1. Rh2Ba (#227): r2SCAN average volume per atom 20 A^3/atom
2. ZrSrO3(1 0 0) slab (#63): r2SCAN surface energy σ 1.2 J/m2
3. Zn5Te4Se (#160): r2SCAN lattice thermal conductivity κa at room temperature from r2SCAN BTE calculations 10.31 W/(m·K), b-axis κl at room temperature obtained by solving the BTE with the r²SCAN functional 10.31 W/(m·K), lattice contribution to the c-axis thermal conductivity at room temperature from Boltzmann transport theory at the r2SCAN level 9.43 W/(m·K), Λ50 at room temperature (phonon BTE, r2SCAN) 147.4 nm, average LTC at room temperature excluding isotope scattering, from r2SCAN Boltzmann transport calculations 10.31 W/(m·K), proportion of heat-carrying phonon scattering due to four-phonon interactions in an r2SCAN BTE calculation at room temperature 16.0 %
4. CuBe2GaS4 (I-42m): Boltzmann equation in r2SCAN off-diagonal fraction κOD/κL at room temperature (BTE, r2SCAN) 0.74 %, lattice thermal conductivity anisotropy ratio κ_max/κ_min at room temperature (BTE, r2SCAN) 1.21, lowest principal lattice thermal conductivity at room temperature from the phonon Boltzmann equation with r2SCAN force constants 17.55 W/(m·K), mode-averaged phonon linewidth normalized by frequency at room temperature with the r2SCAN meta-GGA 0.8 %, orientation-averaged phonon thermal conductivity at room temperature from r²SCAN Boltzmann transport calculations 20.05 W/(m·K)
5. double perovskite MoNaCs2Cl6 (#225): HSE06 largest atomic magnetic moment 2.09 μ_B, saturation magnetisation μ_0M_s 0.00 T, energy gain of the FM state over the most stable alternative spin configuration -2 meV per magnetic atom
6. LaSiO3F (#190): r2SCAN lattice thermal conductivity along the most conductive direction at room temperature (BTE, r2SCAN) 2.06 W/(m·K)
7. Co4Zr3Ge2Si2 (#71): PBEsol elastic shear modulus 107 GPa, Young's modulus 269 GPa
8. CuPbF6 (#2): r2SCAN+U largest atomic magnetic moment 0.82 μ_B, saturation magnetisation μ_0M_s 0.00 T, energy gain of the FM state over the most stable alternative spin configuration -1 meV per magnetic atom
9. HgAg2SiTe4(0 0 1) slab (#121): r2SCAN+rVV10 surface energy σ 0.3 J/m2
10. B2 CoFe (#221): r2SCAN mass per unit volume 8.36 g/cm^3, decomposition energy (negative if stable) -22 meV atom⁻¹, energy of cohesion 4.90 eV atom⁻¹, electronic density of states at the Fermi level N(EF) 0.32 per eV per atom [expt.: density 8.2 g/cm³ (wairauite)]
11. GaBiO3 (#54), temperature: 300: Boltzmann equation in the hybrid HSE06 average lattice thermal conductivity at room temperature from the Boltzmann transport equation (HSE06) 2.90 W/(m·K), lowest directional lattice thermal conductivity at room temperature from the Boltzmann transport equation with HSE06 1.66 W/(m·K), HSE06 Boltzmann-transport lattice thermal conductivity anisotropy (highest/lowest direction) at room temperature 2.61, HSE06 mean relative line width of the phonon modes at room temperature from the Peierls-Boltzmann equation 2.75 %, ratio of coherences' conductivity κC to total lattice thermal conductivity at room temperature (Boltzmann equation, HSE06) 16.05 %
12. Sc2O2S (#164), temperature: 300, mass of: Sc, mass: 175.0: Boltzmann equation in the hybrid HSE06, with Sc's mass set to 175 ⟨κl⟩ (300 K, BTE, HSE06, one element assigned a different mass) 10.40 W/(m·K), κL along the highest-κL direction with one element's mass modified (BTE, HSE06, 300 K) 11.85 W/(m·K), smallest principal value of the HSE06 BTE lattice thermal conductivity tensor at room temperature with the mass of one element artificially altered 7.48 W/(m·K), κph along the most conductive direction divided by κph along the least conductive at room temperature (Peierls–Boltzmann equation, HSE06, one element's mass artificially changed) 1.58, mean lattice thermal conductivity κl at room temperature from HSE06 Boltzmann transport, with all elements monoisotopic and one assigned a different mass 10.42 W/(m·K), mean relative phonon linewidth at room temperature (BTE, HSE06, one element's mass changed) 1.30 %
13. inverse perovskite Sr3SbN: r2SCAN+rVV10 magnetic moment 0.0 Bohr magnetons per atom
14. ScInS3 (Cmc21), wavelength: 1550: at 1550 nm, r2SCAN carried to HSE06's gap by Miller's rule maximum phase-matched effective nonlinear coefficient at 1550 nm 10.68 pm/V, phase-matched figure of merit d_eff²/n³ at 1550 nm 7.42 pm²/V², orientationally averaged second-order non-linear coefficient d for a 1550 nm pump 9.45 pm/V, max. d_SHG (all polarizations parallel, λ = 1550 nm) 13.47 pm/V
15. Fe5Ga3 (Cmmm): revTPSS largest atomic magnetic moment 2.23 μ_B, saturation magnetisation μ_0M_s 1.28 T, absolute spin polarisation at the Fermi level 42 %, energy gain of the FM state over the most stable alternative spin configuration 58 meV per magnetic atom
16. CrTi2O5 (P-1): HSE06 ω_max(Γ) in HSE06 without LO-TO splitting 788 cm⁻¹, dS/dΩ of the strongest Raman line with ω > 50 cm⁻¹ (HSE06) 1839.6 10⁻⁹ per cm and steradian, total Raman scattering efficiency above 50 cm⁻¹ (HSE06, LO modes excluded) 6106.8 10⁻⁹ per cm and steradian, strongest-peak-to-total Raman area ratio A_peak/A_total (HSE06) 30 %, frequency of the highest-intensity Raman-active mode at the HSE06 level 788 cm⁻¹
17. Ag2GeO3 (P212121): HSE06 average volume per atom 15 A^3/atom
18. Ge5Se6 (#12): r2SCAN+rVV10 magnetic moment 0.0 Bohr magnetons per atom
19. Be2TeSe (#115): G0W0 from r2SCAN (with r2SCAN's spin-orbit coupling added) calculated spin-orbit-corrected G0W0 minimum direct gap 3.01 eV, smallest vertical gap minus band gap by single-shot GW including spin-orbit effects 0.00 eV
20. Cr3InMn2Se8 (#166): r2SCAN bulk modulus B0 70 GPa
21. Na2BaGeO4 (I-42m), temperature: 300: HSE06 HSE06 κph(300 K) along the crystallographic c axis from the Peierls–Boltzmann equation 1.59 W/(m·K)
22. ZnNb3C (#63): r2SCAN E_form -0.4 eV atom⁻¹
23. defect chalcopyrite Ga2HgSe4 (#82): Boltzmann equation in r2SCAN off-diagonal fraction κOD/κL at room temperature (BTE, r2SCAN) 2.95 %, lattice thermal conductivity anisotropy ratio κ_max/κ_min at room temperature (BTE, r2SCAN) 1.01, lowest principal lattice thermal conductivity at room temperature from the phonon Boltzmann equation with r2SCAN force constants 2.06 W/(m·K), ⟨Γ/ω⟩ (phonon BTE, r2SCAN, 300 K) 1.85 %, r2SCAN direction-averaged lattice thermal conductivity κL at room temperature 2.07 W/(m·K)
24. Y5Ge2O12 (#12): r2SCAN, from the optical spectrum Drude plasma frequency 0.93 eV